Computed values

compound & space group & theory & mean linear thermal expansion at 300 K by r2SCAN [10⁻⁶/K] & mean linear thermal expansion from 300 to 1000 K by r2SCAN [10⁻⁶/K] & mean Grüneisen parameter at 300 K by r2SCAN & thermal pressure coefficient at 300 K by r2SCAN [MPa/K] & experiment \\
\hline
rock-salt tantalum monocarbide & Fm-3m, no. 225 & r2SCAN, quasi-harmonic to first order & 6.0 & 7.1 & 2.14 & 5.99 & linear thermal expansion coefficient 6.7 10⁻⁶/K (ceramic, mean up to this temperature) \\